{"compound": "amorphous LaAlO3", "system": "reaction Al-O + H2O → Al-OH + H-O of one molecule with one Al-O bond, at one 1.78 Å bond picked as typical, with the attacked Al bonded to 4 O, and the leaving O to 2 Al and 1 La at angles of 114° and 122° to the bond", "method": "r2SCAN+rVV10", "remark": "this method missed its lab check on reaction energies; a learned potential made the glass; other bonds change too; the search is unsure in glasses with a metal", "reaction free energy (25 °C, 1 bar of each gas) [eV]": 0.49, "reaction free energy (400 °C, 1 bar of each gas) [eV]": 1.13, "reaction free energy (900 °C, 1 bar of each gas) [eV]": 1.95}
{"compound": "hydroxylated hexagonal La2O3(0001) with a surface OH concentration of 10.0 × 10¹⁴ cm⁻²", "system": "reaction O-H* + O-AlMe(OiPr)* → (O)2Al(OiPr)* + CH4 (later ligand exchange; following O-H* + AlMe2(OiPr) → O-AlMe(OiPr)* + CH4; the grafted Al is bonded to one O and one OH of the surface), 1.20 nm² supercell", "method": "transition-state theory on rev-vdW-DF2//r2SCAN+rVV10", "remark": "r2SCAN+rVV10 missed its lab check on barriers; may be largely strain", "log10 of k in 1/s for the activated step at a temperature of 100 °C": -4.6, "log10 of k in 1/s for the activated step at a temperature of 200 °C": -0.9, "log10 of k in 1/s for the activated step at a temperature of 300 °C": 1.5, "log10 of k in 1/s for the activated step at a temperature of 400 °C": 3.2}